Calculated properties

At the rev-vdW-DF2 level, CH2CCH* → CHCCH* + H* on Ir(100) (remark: this method missed its lab check) shows a forward barrier Ea,fwd, referenced to the adsorbed reactant of 1.22 eV.
At the optB88-vdW//rev-vdW-DF2 level, SiCl4* → SiCl3* + Cl* on Rh(100) (remark: the same calculation in rev-vdW-DF2 missed its lab check; the saddle is mainly another motion than the bond's breaking; further bonds break past the saddle) shows a forward barrier Ea,fwd, referenced to the adsorbed reactant of 0.13 eV and an energy of the activated complex relative to the reactant in the gas phase of -0.58 eV.
According to rev-vdW-DF2, the fragmentation of surface-bound Ru(CO)4 into surface-bound Ru(CO)3 and CO on the (0001) face of ruthenium initially covered by 7.9 CO/nm² (supercell area of 1.02 nm²) (remark: this method missed its lab check on clean surfaces' barriers; a ligand is bound by another atom than usual; only an estimate, as no saddle converged) has a forward barrier Ea,fwd, referenced to the adsorbed reactant of 0.27 eV.